DFT results

Task: estimate the r2SCAN+rVV10 result for a loss peak (mostly the bend of OH bonded to Hf and Si) in the infrared difference spectrum (after less before, reacting groups only, field normal to the surface, 20 cm-1 line width) of the step O-HfCl3* + NH3 → O-HfCl2(NH2)* + HCl (earlier: HfCl4 binds at O-H and loses Cl as HCl) on α-cristobalite SiO2(101) with a single-silanol density of 4.9 nm⁻² (supercell cross-section 1.6 nm²) (remark: not checked against measurements; the product may have lower forms).
Answer: IR intensity loss per cell (equivalent single line of the same peak height) 110 km/mol